Relaxed structures from a DFT study of one NO molecule in amorphous SiO2 with one OH group to six Si (modelled as Si36O75H6)

They can include metastable forms, forms that only their symmetry keeps from distorting, and reference structures, such as a clean host or a free molecule. Many lattices were held, and may come from another functional. Learned potentials proposed many of the starting structures, and made any amorphous part.

A cell of the film with one added NO (6 H, 1 N, 76 O and 36 Si atoms, net moment 1 μB), relaxed in r2SCAN+rVV10:
119
Lattice="12.0737 -0.1073 0.0112 -0.1102 12.2191 0.2477 0.0128 0.2441 11.6212" pbc="T T T"
O 5.665 4.149 0.242
O 10.56 4.151 0.227
Si 4.092 4.453 0.211
Si 12.01 3.469 0.324
O 5.136 8.585 0.612
O 11.828 1.924 0.708
O 7.684 2.521 0.699
Si 11.214 7.581 0.666
O 2.617 9.279 0.778
Si 7.307 0.962 0.907
Si 7.14 4.026 0.876
O 7.735 8.399 0.927
O 5.7 0.758 0.957
O 10.337 8.803 1.255
O 0.818 4.332 1.47
O 10.345 -0.056 1.629
Si 4.019 9.216 1.579
O 3.464 4.236 1.684
O 3.222 0.665 1.833
H 0.08 5.959 1.83
O 11.792 6.751 1.943
Si 4.706 0.048 2.018
Si 11.43 1.062 2.018
Si 8.882 8.767 1.966
O 4.534 10.681 2.029
O 7.925 0.515 2.364
O 7.108 4.483 2.419
O 0.67 0.392 2.503
Si 2.078 4.062 2.496
O 8.522 10.221 2.542
Si 2.096 0.976 2.947
O 3.79 8.294 2.882
Si 9.04 11.702 2.86
O 1.972 2.583 3.115
O 8.897 7.662 3.148
H 0.738 7.821 3.082
O 10.84 2.053 3.162
O 5.248 0.393 3.496
O 1.95 5.15 3.654
O 1.202 8.456 3.661
Si 7.289 3.95 3.934
O 8.798 3.421 4.112
Si 2.735 8.332 4.126
O 6.247 2.751 4.171
O 2.465 0.278 4.34
O 9.618 11.694 4.38
Si 10.245 2.809 4.454
Si 5.673 1.363 4.714
Si 9.476 7.659 4.66
O 11.238 4.024 4.845
O 10.675 6.595 4.783
O 6.98 5.144 4.96
O 10.026 9.141 4.998
O 3.046 9.645 5.013
O 3.018 7.032 5.055
Si 2.257 5.62 5.189
Si 9.538 10.571 5.546
O 6.788 0.605 5.624
O 4.344 1.626 5.606
O 10.114 1.825 5.736
Si 11.342 5.42 5.664
O 8.291 7.302 5.689
O 5.471 10.481 5.683
Si 3.049 0.667 5.791
O 0.825 5.808 5.934
O 3.207 4.581 5.963
O 8.009 10.519 6.041
Si 7.244 6.17 6.174
Si 3.975 10.132 6.22
Si 6.653 11.301 6.411
O 1.884 1.49 6.534
O 5.851 6.866 6.591
H 2.881 4.029 6.686
O 3.388 11.531 6.807
O 10.447 10.903 6.855
O 10.557 5.337 7.076
H 0.311 10.429 7.102
O 4.179 8.948 7.302
Si 10.177 1.94 7.352
O 7.914 5.386 7.434
Si 5.311 7.868 7.743
O 1.037 10.497 7.739
O 11.73 2.17 7.765
Si 1.204 1.866 7.941
O 9.293 3.182 7.871
O 9.563 0.603 8.032
Si 9.322 4.796 7.969
O 6.492 11.269 8.043
N 6.128 2.464 8.237
O 6.643 8.675 8.223
Si 9.931 11.273 8.377
O 2.057 3.138 8.485
O 1.314 0.598 8.922
O 4.586 6.966 8.863
Si 7.15 10.048 8.905
O 8.758 10.277 8.862
Si 0.72 11.265 9.131
O 6.533 2.73 9.297
O 2.341 5.653 9.273
O 11.18 11.119 9.375
O 9.563 5.228 9.498
Si 2.113 4.125 9.76
Si 3.356 6.787 9.875
O 2.616 8.19 10.1
O 1.516 10.57 10.327
O 0.692 3.979 10.519
O 6.713 10.007 10.478
O 6.654 7.361 10.599
O 3.331 3.726 10.767
H 7.096 6.588 10.987
Si 9.634 5.461 11.079
Si 1.789 9.179 11.072
O 7.955 0.342 11.32
O 3.846 6.215 11.323
H 7.385 11.76 11.271
O 10.237 6.926 11.364
O 0.373 8.48 11.395
Si 6.559 8.699 11.48
O 8.13 5.295 11.685

A cell of the film with one added NO (6 H, 1 N, 76 O and 36 Si atoms, net moment 1 μB), relaxed in r2SCAN+rVV10:
119
Lattice="12.0737 -0.1073 0.0112 -0.1102 12.2191 0.2477 0.0128 0.2441 11.6212" pbc="T T T"
O 5.671 4.124 0.226
O 10.567 4.151 0.222
Si 4.099 4.441 0.205
Si 12.015 3.465 0.32
O 5.145 8.583 0.626
O 11.828 1.922 0.709
O 7.698 2.508 0.693
Si 11.218 7.577 0.668
O 2.624 9.278 0.778
Si 7.321 0.949 0.908
Si 7.146 4.011 0.867
O 7.746 8.397 0.925
O 5.713 0.748 0.956
O 10.345 8.802 1.259
O 0.827 4.329 1.462
Si 4.022 9.215 1.586
O 3.474 4.229 1.68
O 3.234 0.672 1.831
H 0.085 5.955 1.83
O 11.792 6.745 1.945
O 10.244 12.155 1.882
Si 4.715 0.048 2.02
Si 11.436 1.057 2.018
Si 8.89 8.765 1.968
O 4.534 10.68 2.04
O 7.936 0.515 2.372
O 7.1 4.468 2.411
O 0.681 0.392 2.498
Si 2.085 4.061 2.49
O 8.528 10.217 2.55
Si 2.106 0.978 2.944
O 3.787 8.292 2.887
Si 9.047 11.698 2.865
O 1.977 2.585 3.115
O 8.904 7.658 3.149
H 0.736 7.818 3.086
O 10.846 2.044 3.165
O 5.255 0.397 3.498
O 1.955 5.155 3.645
O 1.199 8.454 3.663
Si 7.29 3.947 3.929
O 8.798 3.415 4.104
Si 2.732 8.329 4.13
O 6.245 2.754 4.186
O 2.476 0.278 4.336
O 9.625 11.692 4.386
Si 10.244 2.804 4.452
Si 5.674 1.363 4.722
Si 9.48 7.657 4.662
O 11.237 4.023 4.836
O 10.68 6.595 4.792
O 6.989 5.149 4.948
O 10.028 9.14 5
O 3.045 9.643 5.016
O 3.014 7.03 5.06
Si 2.259 5.614 5.184
O 6.789 0.609 5.636
O 4.346 1.621 5.617
Si 9.54 10.569 5.55
O 10.111 1.828 5.739
Si 11.344 5.413 5.664
O 8.293 7.304 5.69
O 5.47 10.487 5.681
Si 3.048 0.664 5.792
O 3.212 4.566 5.942
O 0.829 5.794 5.933
O 8.01 10.52 6.043
Si 7.246 6.17 6.168
Si 3.976 10.131 6.221
Si 6.653 11.301 6.415
O 1.878 1.484 6.529
O 5.853 6.863 6.586
H 2.906 4.032 6.685
O 3.383 11.528 6.81
O 10.448 10.897 6.86
O 10.559 5.318 7.075
H 0.311 10.419 7.103
O 4.186 8.947 7.301
Si 10.176 1.938 7.356
O 7.916 5.381 7.425
Si 5.315 7.863 7.741
O 1.035 10.484 7.742
O 11.729 2.175 7.767
Si 1.202 1.861 7.938
O 9.281 3.174 7.879
O 9.57 0.598 8.036
Si 9.319 4.791 7.97
O 6.488 11.259 8.044
O 6.649 8.666 8.224
O 5.789 2.866 8.262
Si 9.932 11.268 8.382
O 2.062 3.129 8.482
O 1.309 0.591 8.917
O 4.588 6.961 8.858
Si 7.15 10.041 8.906
O 8.756 10.274 8.865
Si 0.72 11.256 9.132
N 6.463 2.876 9.213
O 2.345 5.646 9.272
O 11.181 11.109 9.381
O 9.565 5.23 9.495
Si 2.117 4.117 9.756
Si 3.362 6.779 9.874
O 2.622 8.181 10.105
O 1.52 10.563 10.326
O 0.695 3.968 10.514
O 6.71 9.999 10.479
O 6.649 7.354 10.607
O 3.334 3.716 10.764
H 7.095 6.581 10.99
Si 9.637 5.46 11.078
Si 1.795 9.173 11.074
O 7.978 0.308 11.344
O 3.858 6.204 11.318
H 7.388 11.747 11.272
O 10.238 6.925 11.366
O 0.38 8.473 11.399
Si 6.562 8.695 11.485
O 8.134 5.288 11.686

A cell of the film with one added NO (6 H, 1 N, 76 O and 36 Si atoms, net moment 1 μB), relaxed in r2SCAN+rVV10:
119
Lattice="12.0737 -0.1073 0.0112 -0.1102 12.2191 0.2477 0.0128 0.2441 11.6212" pbc="T T T"
O 5.678 4.125 0.225
O 10.571 4.15 0.219
Si 4.104 4.435 0.205
Si 12.018 3.461 0.319
O 5.143 8.582 0.615
O 11.83 1.918 0.709
O 7.7 2.507 0.676
Si 11.22 7.573 0.683
O 2.631 9.303 0.773
Si 7.322 0.95 0.904
Si 7.153 4.012 0.862
O 7.741 8.388 0.926
O 5.714 0.755 0.96
O 10.337 8.79 1.273
O 0.83 4.325 1.46
Si 4.028 9.219 1.58
O 3.48 4.222 1.681
O 3.234 0.659 1.833
H 0.081 5.941 1.835
O 10.249 12.141 1.869
Si 4.719 0.046 2.021
Si 11.438 1.045 2.013
O 11.782 6.728 1.956
Si 8.879 8.757 1.975
O 4.553 10.678 2.039
O 7.944 0.517 2.364
O 7.113 4.464 2.406
O 0.682 0.383 2.499
Si 2.089 4.055 2.489
O 8.518 10.215 2.545
Si 2.107 0.971 2.946
O 3.787 8.291 2.877
Si 9.051 11.692 2.855
O 1.977 2.578 3.111
H 0.736 7.81 3.091
O 10.836 2.024 3.16
O 8.886 7.655 3.158
O 5.256 0.396 3.499
O 1.961 5.148 3.644
O 1.201 8.452 3.661
Si 7.299 3.947 3.926
O 8.809 3.422 4.103
Si 2.735 8.328 4.123
O 6.258 2.75 4.184
O 2.478 0.279 4.341
Si 10.251 2.798 4.445
O 9.632 11.685 4.374
Si 5.681 1.361 4.72
Si 9.474 7.652 4.668
O 11.262 4.012 4.799
O 10.668 6.582 4.789
O 6.994 5.149 4.944
O 10.036 9.132 4.995
O 3.051 9.641 5.009
O 3.017 7.028 5.054
Si 2.257 5.614 5.181
Si 9.549 10.564 5.54
O 6.794 0.597 5.627
O 4.354 1.625 5.616
Si 11.344 5.394 5.643
O 10.11 1.838 5.743
O 8.293 7.304 5.703
O 5.484 10.468 5.667
Si 3.059 0.662 5.795
O 0.822 5.805 5.923
O 3.195 4.565 5.954
O 8.02 10.512 6.035
Si 7.249 6.163 6.172
Si 3.989 10.125 6.211
Si 6.661 11.289 6.405
O 1.89 1.473 6.542
O 5.852 6.849 6.591
H 2.88 4.052 6.709
O 10.458 10.903 6.845
O 3.411 11.527 6.802
O 10.557 5.261 7.047
H 0.306 10.468 7.084
O 4.191 8.941 7.293
Si 10.175 1.932 7.361
O 7.919 5.367 7.425
Si 5.316 7.856 7.74
O 1.046 10.547 7.704
O 11.731 2.174 7.76
Si 1.203 1.864 7.942
O 9.275 3.155 7.906
O 9.581 0.585 8.034
Si 9.322 4.771 7.966
O 6.493 11.246 8.034
O 10.892 8.055 8.101
O 6.653 8.655 8.221
Si 9.941 11.254 8.371
O 2.061 3.138 8.477
N 11.816 7.617 8.662
O 1.302 0.605 8.938
O 4.587 6.963 8.862
Si 7.156 10.032 8.898
O 8.763 10.262 8.854
Si 0.726 11.266 9.121
O 2.348 5.646 9.276
O 11.188 11.089 9.371
O 9.578 5.238 9.484
Si 2.118 4.118 9.758
Si 3.365 6.777 9.881
O 2.626 8.177 10.122
O 1.526 10.553 10.303
O 0.695 3.964 10.512
O 6.72 9.993 10.473
O 6.654 7.35 10.601
O 3.331 3.712 10.768
H 7.1 6.578 10.988
Si 9.648 5.46 11.068
Si 1.799 9.178 11.076
O 7.968 0.313 11.331
O 3.863 6.199 11.323
H 7.389 11.74 11.27
O 10.254 6.927 11.355
O 0.386 8.488 11.434
Si 6.563 8.69 11.479
O 8.143 5.286 11.675

A cell of the film with one added NO (6 H, 1 N, 76 O and 36 Si atoms, net moment 1 μB), relaxed in r2SCAN+rVV10:
119
Lattice="12.0737 -0.1073 0.0112 -0.1102 12.2191 0.2477 0.0128 0.2441 11.6212" pbc="T T T"
O 5.674 4.132 0.218
O 10.567 4.146 0.219
Si 4.1 4.44 0.2
Si 12.015 3.459 0.32
O 5.145 8.58 0.613
O 11.829 1.916 0.708
O 7.693 2.509 0.677
Si 11.219 7.571 0.685
O 2.634 9.303 0.776
Si 7.32 0.95 0.905
Si 7.147 4.014 0.86
O 7.742 8.382 0.93
O 5.711 0.753 0.962
O 10.337 8.788 1.275
O 0.828 4.324 1.461
Si 4.032 9.216 1.581
O 3.477 4.221 1.676
O 3.232 0.651 1.835
H 0.08 5.939 1.837
O 10.248 12.139 1.868
Si 4.72 0.042 2.024
Si 11.436 1.044 2.012
O 11.781 6.726 1.958
Si 8.879 8.755 1.979
O 4.558 10.673 2.043
O 7.943 0.516 2.364
O 7.102 4.466 2.405
O 0.681 0.382 2.5
Si 2.088 4.053 2.486
O 8.517 10.214 2.545
Si 2.105 0.968 2.946
O 3.79 8.286 2.877
Si 9.05 11.692 2.855
O 1.979 2.576 3.108
H 0.737 7.809 3.092
O 10.834 2.021 3.159
O 8.887 7.655 3.164
O 5.255 0.396 3.502
O 1.964 5.146 3.642
O 1.204 8.452 3.659
Si 7.295 3.949 3.924
O 8.806 3.425 4.093
Si 2.738 8.326 4.122
O 6.256 2.751 4.186
O 2.475 0.279 4.343
Si 10.248 2.802 4.44
O 9.632 11.687 4.374
Si 5.68 1.362 4.723
Si 9.474 7.655 4.675
O 11.26 4.016 4.787
O 10.668 6.585 4.797
O 6.994 5.151 4.943
O 10.037 9.135 4.998
O 3.056 9.641 5.006
O 3.016 7.027 5.054
Si 2.258 5.612 5.181
Si 9.552 10.567 5.542
O 6.794 0.6 5.631
O 4.353 1.623 5.619
Si 11.343 5.391 5.642
O 10.103 1.849 5.742
O 8.29 7.307 5.706
O 5.486 10.471 5.672
Si 3.056 0.662 5.796
O 0.822 5.799 5.921
O 3.197 4.564 5.955
O 8.023 10.517 6.04
Si 7.249 6.163 6.173
Si 3.99 10.125 6.211
Si 6.663 11.292 6.409
O 1.887 1.473 6.544
O 5.851 6.845 6.596
H 2.88 4.05 6.708
O 10.464 10.91 6.845
O 3.406 11.524 6.802
O 10.558 5.242 7.045
H 0.307 10.496 7.092
O 4.19 8.94 7.292
Si 10.166 1.93 7.361
O 7.92 5.365 7.424
Si 5.315 7.856 7.742
O 1.041 10.545 7.724
O 11.724 2.16 7.763
Si 1.2 1.866 7.943
O 9.269 3.15 7.918
O 9.562 0.582 8.023
Si 9.32 4.766 7.967
O 6.496 11.247 8.038
N 11.007 8.08 8.057
O 6.652 8.656 8.222
Si 9.94 11.257 8.37
O 2.05 3.149 8.47
O 11.859 7.504 8.602
O 1.314 0.613 8.946
O 4.582 6.967 8.865
Si 7.16 10.03 8.9
O 8.768 10.257 8.853
Si 0.723 11.279 9.135
O 2.336 5.656 9.277
O 11.184 11.121 9.378
O 9.58 5.243 9.483
Si 2.111 4.125 9.753
Si 3.357 6.785 9.88
O 2.618 8.186 10.116
O 1.514 10.561 10.319
O 0.691 3.966 10.512
O 6.727 9.991 10.475
O 6.658 7.349 10.6
O 3.328 3.72 10.759
H 7.101 6.576 10.987
Si 9.646 5.459 11.069
Si 1.796 9.182 11.082
O 7.967 0.316 11.331
O 3.854 6.206 11.322
H 7.39 11.741 11.271
O 10.254 6.924 11.358
O 0.387 8.485 11.438
Si 6.567 8.688 11.48
O 8.141 5.285 11.674

A cell of the film with one added NO (6 H, 1 N, 76 O and 36 Si atoms, net moment 1 μB), relaxed in r2SCAN+rVV10:
119
Lattice="12.0737 -0.1073 0.0112 -0.1102 12.2191 0.2477 0.0128 0.2441 11.6212" pbc="T T T"
O 5.657 4.157 0.198
Si 4.082 4.459 0.2
O 10.572 4.097 0.322
Si -0.013 3.597 0.387
Si 11.233 7.542 0.625
O 5.128 8.585 0.593
O 12.009 1.937 0.79
O 7.6 2.493 0.792
O 2.596 9.229 0.786
Si 7.105 4.018 0.891
O 7.719 8.373 0.945
O 5.697 0.666 0.99
Si 7.295 0.918 0.967
O 10.338 8.765 1.181
O 0.859 4.385 1.524
O 10.392 -0.038 1.601
Si 4.001 9.164 1.583
O 3.495 4.224 1.689
H 0.139 5.983 1.846
O 3.224 0.634 1.871
O 11.83 6.771 1.929
Si 8.909 8.728 1.94
Si 11.486 1.057 2.04
O 4.491 10.622 2.078
Si 4.584 12.205 2.305
O 7.966 0.467 2.396
O 7.039 4.521 2.422
Si 2.124 4.063 2.53
O 8.592 10.191 2.517
O 0.68 0.363 2.602
Si 9.107 11.671 2.841
O 3.783 8.219 2.873
Si 2.116 0.966 2.996
O 10.85 2.069 3.131
O 1.996 2.578 3.13
O 8.944 7.611 3.11
H 0.758 7.84 3.093
O 5.265 0.334 3.524
O 2.029 5.136 3.701
O 1.22 8.441 3.708
Si 7.302 3.947 3.912
O 8.849 3.513 4.023
O 6.337 2.681 4.13
Si 2.761 8.308 4.144
O 9.718 11.632 4.348
O 2.519 0.29 4.389
Si 10.247 2.822 4.415
Si 9.503 7.593 4.631
Si 5.741 1.319 4.711
O 10.691 6.521 4.782
O 11.282 3.972 4.885
O 6.97 5.073 5.002
O 10.068 9.069 4.958
O 3.11 9.636 4.997
O 3.046 7.032 5.107
Si 2.299 5.613 5.239
Si 9.612 10.505 5.507
O 6.854 0.556 5.615
O 4.436 1.62 5.627
O 10.028 1.797 5.646
O 8.304 7.245 5.648
Si 11.374 5.377 5.69
O 5.551 10.419 5.66
Si 3.142 0.66 5.826
O 3.24 4.584 6.036
O 0.852 5.79 5.957
O 8.086 10.481 6.014
Si 7.272 6.123 6.187
Si 4.05 10.104 6.204
Si 6.725 11.249 6.391
O 2.005 1.481 6.6
O 5.88 6.816 6.605
H 2.894 4.036 6.753
O 10.526 10.801 6.822
O 3.496 11.51 6.806
O 10.599 5.298 7.109
H 0.386 10.444 7.108
Si 10.161 1.873 7.257
O 4.23 8.92 7.29
O 7.966 5.367 7.453
O 11.733 2.087 7.606
Si 5.341 7.827 7.746
O 1.106 10.557 7.746
O 9.307 3.122 7.814
O 9.551 0.511 7.893
Si 1.199 1.859 7.934
Si 9.358 4.731 7.98
O 6.547 11.207 8.02
O 6.684 8.613 8.228
Si 9.962 11.202 8.317
O 1.965 3.176 8.499
O 8.803 10.204 8.834
O 4.598 6.943 8.867
Si 7.194 9.991 8.894
O 1.286 0.628 8.964
Si 0.734 11.283 9.146
O 2.324 5.678 9.268
O 11.191 11.093 9.346
O 9.604 5.087 9.532
Si 2.076 4.159 9.77
Si 3.357 6.795 9.869
O 2.645 8.217 10.071
O 10.624 1.454 10.207
O 1.511 10.582 10.353
O 6.747 9.969 10.466
N 9.7 2.016 10.641
O 0.671 4.049 10.564
O 6.65 7.323 10.62
O 3.299 3.741 10.764
H 7.115 6.561 11.003
Si 9.656 5.376 11.108
Si 1.79 9.169 11.056
O 3.82 6.225 11.328
O 0.378 8.438 11.332
H 7.337 11.757 11.273
O 7.942 0.3 11.372
O 10.266 6.846 11.351
Si 6.56 8.675 11.481
O 8.144 5.236 11.698

A cell of the film with one added NO (6 H, 1 N, 76 O and 36 Si atoms, net moment 1 μB), relaxed in r2SCAN+rVV10:
119
Lattice="12.0737 -0.1073 0.0112 -0.1102 12.2191 0.2477 0.0128 0.2441 11.6212" pbc="T T T"
O 10.574 4.306 0.152
Si 11.984 3.58 0.362
Si 4.144 4.429 0.431
O 5.041 8.636 0.535
O 7.734 2.496 0.625
O 5.693 4.091 0.619
Si 11.107 7.738 0.572
O 2.521 9.263 0.563
O 5.653 0.821 0.915
Si 7.271 0.964 0.883
O 11.696 2.088 0.864
Si 7.257 3.999 0.964
O 7.607 8.463 0.963
O 10.217 8.923 1.209
Si 3.877 9.279 1.441
O 0.775 4.484 1.487
O 10.301 0.018 1.705
H 0.047 6.135 1.737
O 11.783 6.938 1.82
Si 4.619 0.119 1.946
O 3.17 0.841 1.853
O 3.427 4.49 1.877
O 4.327 10.778 1.854
Si 8.791 8.823 1.963
Si 11.337 1.168 2.138
O 7.851 0.553 2.367
O 7.528 4.408 2.497
O 0.617 0.542 2.587
Si 1.989 4.237 2.563
O 8.44 10.265 2.572
O 3.629 8.403 2.775
Si 8.964 11.745 2.882
Si 2.054 1.14 2.981
H 0.644 7.98 3.046
O 8.857 7.685 3.113
O 1.909 2.744 3.158
O 10.703 2.101 3.296
O 5.214 0.349 3.43
O 1.737 5.312 3.708
O 1.093 8.57 3.682
O 6.294 2.705 4.023
Si 7.358 3.915 4.024
Si 2.648 8.451 4.077
O 2.449 0.443 4.367
O 9.514 11.715 4.409
Si 5.739 1.321 4.607
O 8.783 3.413 4.579
Si 9.435 7.637 4.625
Si 10.274 2.808 4.674
O 10.643 6.577 4.732
O 6.829 5.125 4.94
O 3.006 9.764 4.944
O 11.295 4.031 4.961
O 2.967 7.165 5.022
O 9.978 9.123 4.981
Si 2.187 5.769 5.207
O 6.876 0.577 5.501
Si 9.454 10.545 5.523
O 4.474 1.627 5.577
O 8.258 7.231 5.648
Si 11.33 5.477 5.7
O 5.389 10.573 5.679
Si 3.106 0.788 5.793
O 10.316 1.769 5.915
O 3.191 4.729 5.914
O 0.789 5.956 6.017
O 7.926 10.415 6.011
H 2.902 3.846 6.183
Si 7.184 6.131 6.157
Si 3.896 10.203 6.199
Si 6.637 11.307 6.374
O 2.091 1.797 6.552
O 5.833 6.884 6.616
H 0.33 10.044 6.626
O 10.362 10.926 6.8
O 3.297 11.602 6.805
O 10.503 5.41 7.084
O 4.121 8.987 7.244
O 1.003 9.999 7.317
O 7.869 5.273 7.366
Si 10.364 1.933 7.531
Si 5.256 7.919 7.722
O 11.911 2.245 7.929
Si 1.324 1.725 7.982
O 9.422 3.172 7.974
Si 9.299 4.792 7.962
O 6.502 11.339 8.007
O 9.853 0.569 8.245
O 6.573 8.749 8.205
O 1.282 0.176 8.357
Si 9.999 11.186 8.374
Si 0.787 10.834 8.685
O 4.521 7.048 8.854
Si 7.125 10.105 8.884
O 8.736 10.304 8.86
O 2.243 2.592 8.98
O 11.3 10.69 9.182
O 2.631 5.239 9.264
O 9.466 5.327 9.466
O 1.751 10.204 9.796
Si 3.397 6.547 9.871
Si 2.255 3.836 9.986
O 2.34 7.703 10.205
O 6.677 10.064 10.456
O 0.762 3.951 10.609
O 6.654 7.425 10.565
N 0.058 0.501 10.841
Si 1.72 9.022 10.882
Si 9.572 5.565 11.039
H 7.004 6.628 10.996
O 3.359 3.57 11.154
O 0.182 8.708 11.242
O 4.046 6.091 11.29
O 10.106 7.054 11.325
H 7.324 11.716 11.279
O 7.917 0.276 11.352
Si 6.491 8.754 11.452
O 8.088 5.312 11.669
O 0.702 12.075 11.705

A cell of the film with one added NO (6 H, 1 N, 76 O and 36 Si atoms, net moment 1 μB), relaxed in r2SCAN+rVV10:
119
Lattice="11.9688 -0.2539 -0.1469 -0.2523 11.9555 0.0988 -0.1467 0.0987 11.6706" pbc="T T T"
Si 11.295 1.582 -0.052
O 10.864 9.96 -0.034
O 3.475 0.839 0.069
O 7.783 3.164 0.073
O 5.177 3.306 0.327
Si 0.002 4.647 0.337
Si 8.062 4.766 0.275
O 0.907 1.585 0.377
Si 4.969 9.145 0.369
O 6.628 5.477 0.534
O 4.88 10.763 0.656
Si 5.154 4.847 0.839
O 10.567 1.16 1.324
O 8.864 8.816 1.31
O 9.061 5.102 1.511
O 5.424 8.383 1.706
O 11.614 4.302 1.78
N 1.663 7.108 2.02
H 5.642 0.07 2.268
O 0.626 7.528 2.343
H 6.153 8.684 2.268
O 4.813 4.884 2.393
Si 10.18 4.557 2.522
Si 10.85 0.182 2.583
O 5.444 0.958 2.595
O 9.494 10.978 2.67
O 0.085 11.697 2.735
Si 9.092 9.419 2.797
O 2.869 0.363 2.916
O 9.555 3.234 3.223
Si 4.147 1.161 3.546
H 10.308 7.645 3.562
O 10.219 8.61 3.617
O 7.651 9.428 3.58
Si 1.401 11.453 3.63
O 3.889 2.747 3.709
O 10.554 5.603 3.728
Si 4.6 4.212 3.838
O 1.761 9.858 3.823
O 10.675 1.025 3.985
Si 10.145 2.465 4.522
O 6.059 4.114 4.518
O 3.615 5.223 4.62
O 1.051 5.625 4.899
O 1.344 0.072 5.014
O 4.377 0.503 5.029
Si 11.47 5.097 5.002
O 4.092 9.766 4.961
O 11.272 3.476 5.129
Si 2.576 9.217 5.1
Si 7.552 10.052 5.096
H 9.218 11.639 5.138
O 6.314 11.072 5.197
O 2.612 7.623 5.282
H 6.218 3.795 5.417
Si 2.513 6.011 5.46
O 8.913 10.806 5.518
Si 4.769 11.069 5.645
O 9.058 2.191 5.696
O 7.353 8.842 6.143
O 10.972 5.943 6.283
O 1.911 9.892 6.448
Si 1.007 11.255 6.522
O 11.458 10.548 6.624
O 2.684 5.531 7.012
Si 8.613 2.861 7.115
O 7.014 3.143 7.09
O 8.482 6.673 7.082
O 4.535 10.912 7.237
O 9.368 4.246 7.331
Si 9.797 5.782 7.385
Si 8.165 8.228 7.389
O 1.769 0.341 7.543
O 1.91 3.045 7.482
O 4.494 3.625 7.544
O 9.6 8.935 7.593
Si 3.001 4.191 7.876
Si 10.529 10.198 7.887
O 5.581 1.219 8.016
O 11.634 1.558 8.052
Si 5.775 2.806 8.092
Si 1.293 1.738 8.212
H 2.302 9.142 8.298
O 9.651 11.484 8.301
O 9.013 1.923 8.371
Si 5.108 11.644 8.549
O 7.291 8.399 8.736
Si 10.275 0.989 8.759
O 10.404 6.183 8.82
O 6.489 10.916 8.976
O 11.528 9.865 9.112
O 2.706 9.189 9.175
O 2.924 4.484 9.46
O 6.131 3.219 9.608
O 1.874 1.74 9.711
Si 6.952 9.591 9.781
O 4.132 11.615 9.839
O 2.078 6.81 10.18
O 10.534 0.877 10.355
Si 9.969 6.33 10.362
Si 2.267 8.378 10.495
O 8.633 5.446 10.618
O 8.262 10.026 10.628
Si 2.575 5.399 10.746
O 9.653 7.852 10.731
O 5.825 9.034 10.782
Si 0.037 10.184 10.797
O 1.065 11.396 11.003
Si 1.844 0.943 11.113
O 0.837 8.832 11.117
O 5.987 1.12 11.246
Si 6.217 2.714 11.151
O 10.998 3.244 11.22
Si 4.668 0.167 11.261
O 11.203 5.85 11.274
Si 9.334 9.214 11.516
O 3.877 5.691 11.648
O 3.379 8.67 11.627
O 1.427 4.682 11.657

A cell of the film with one added NO (6 H, 1 N, 76 O and 36 Si atoms, net moment 1 μB), relaxed in r2SCAN+rVV10:
119
Lattice="11.9688 -0.2539 -0.1469 -0.2523 11.9555 0.0988 -0.1467 0.0987 11.6706" pbc="T T T"
Si 11.296 1.588 -0.054
O 10.863 9.965 -0.033
O 3.475 0.842 0.066
O 7.778 3.17 0.078
O 5.171 3.309 0.323
Si -0.005 4.655 0.344
Si 8.054 4.772 0.284
O 0.908 1.589 0.373
Si 4.97 9.15 0.367
O 6.621 5.481 0.547
O 4.881 10.768 0.657
Si 5.145 4.849 0.84
O 10.568 1.17 1.323
O 8.858 8.822 1.303
O 9.053 5.107 1.52
O 5.415 8.385 1.707
O 11.604 4.306 1.785
O 1.874 7.074 2.035
H 5.639 0.075 2.265
H 6.152 8.675 2.263
O 4.789 4.882 2.391
N 0.808 7.389 2.386
Si 10.171 4.56 2.53
Si 10.843 0.187 2.579
O 5.437 0.963 2.592
O 9.481 10.989 2.66
O 0.077 11.697 2.731
Si 9.099 9.425 2.788
O 2.864 0.357 2.915
O 9.546 3.235 3.228
Si 4.141 1.159 3.545
H 10.359 7.672 3.531
O 10.251 8.633 3.59
O 7.664 9.415 3.582
Si 1.392 11.449 3.626
O 3.879 2.744 3.713
O 10.55 5.601 3.737
Si 4.593 4.208 3.838
O 1.75 9.853 3.818
O 10.67 1.024 3.985
Si 10.138 2.463 4.525
O 6.06 4.106 4.5
O 3.618 5.219 4.633
O 1.05 5.609 4.909
O 1.337 0.068 5.01
O 4.374 0.499 5.026
Si 11.467 5.092 5.01
O 4.08 9.763 4.958
O 11.265 3.472 5.135
Si 2.565 9.213 5.096
Si 7.553 10.047 5.093
H 9.218 11.638 5.133
O 6.308 11.061 5.184
O 2.603 7.619 5.277
H 6.225 3.788 5.399
Si 2.51 6.007 5.466
O 8.909 10.807 5.517
Si 4.766 11.064 5.64
O 9.051 2.186 5.698
O 7.353 8.841 6.144
O 10.972 5.939 6.291
O 1.901 9.888 6.444
Si 1 11.254 6.52
O 11.453 10.549 6.626
O 2.68 5.537 7.021
Si 8.606 2.859 7.115
O 7.007 3.14 7.087
O 8.48 6.674 7.085
O 4.537 10.911 7.233
O 9.359 4.245 7.33
Si 9.792 5.78 7.388
Si 8.164 8.228 7.391
O 1.766 0.342 7.538
O 1.907 3.046 7.479
O 4.488 3.632 7.553
O 9.598 8.935 7.596
Si 2.993 4.194 7.882
Si 10.527 10.198 7.891
O 5.568 1.222 8.018
O 11.631 1.559 8.051
Si 5.77 2.809 8.093
Si 1.29 1.739 8.208
H 2.283 9.139 8.293
O 9.65 11.486 8.304
O 9.009 1.924 8.373
Si 5.104 11.644 8.547
O 7.288 8.403 8.736
Si 10.272 0.991 8.759
O 10.397 6.177 8.825
O 6.488 10.921 8.972
O 11.527 9.865 9.115
O 2.688 9.195 9.169
O 2.905 4.481 9.466
O 6.134 3.222 9.607
O 1.873 1.738 9.706
Si 6.954 9.598 9.779
O 4.131 11.611 9.839
O 2.074 6.816 10.178
O 10.533 0.883 10.356
Si 9.962 6.334 10.366
Si 2.263 8.384 10.493
O 8.623 5.455 10.628
O 8.267 10.035 10.619
Si 2.568 5.405 10.748
O 9.652 7.859 10.725
O 5.835 9.042 10.787
Si 0.036 10.186 10.8
O 1.066 11.398 11.004
Si 1.844 0.945 11.11
O 0.835 8.835 11.126
O 5.985 1.124 11.243
Si 6.214 2.718 11.151
O 11.002 3.25 11.219
Si 4.667 0.169 11.26
O 11.195 5.856 11.279
Si 9.333 9.221 11.511
O 3.875 5.697 11.642
O 3.383 8.679 11.613
O 1.423 4.704 11.676
